Simulation summary

[r²SCAN+U] CaVP₂O₈ (space group C2/m): elastic constant C44 = 75.8 GPa, elastic constant C55 = 54.8 GPa, elastic constant C66 = 61.2 GPa, elastic constant C15 = -26.1 GPa, elastic constant C25 = -23.1 GPa, elastic constant C35 = -8.1 GPa
[DFT (r2SCAN)] Au₅Ag₄ (space group I4/mmm): elastic constant C11 = 173 GPa, elastic constant C12 = 97.8 GPa, elastic constant C13 = 121 GPa, elastic constant C33 = 150 GPa, elastic constant C44 = 36.5 GPa, elastic constant C66 = 15.3 GPa
[r²SCAN+rVV10] AgK₂PS₄ (space group P-1): elastic constant C24 = -2.1 GPa, elastic constant C25 = -2.5 GPa, elastic constant C26 = -6.4 GPa, elastic constant C34 = -0.1 GPa, elastic constant C35 = -4.8 GPa, elastic constant C36 = 3.6 GPa
[DFT (r2SCAN)] Mn₂Sc₂Ge₂C (space group C2/m): elastic constant C11 = 180 GPa, elastic constant C12 = 63.1 GPa, elastic constant C13 = 47.4 GPa, elastic constant C22 = 165 GPa, elastic constant C23 = 93.3 GPa, elastic constant C33 = 179 GPa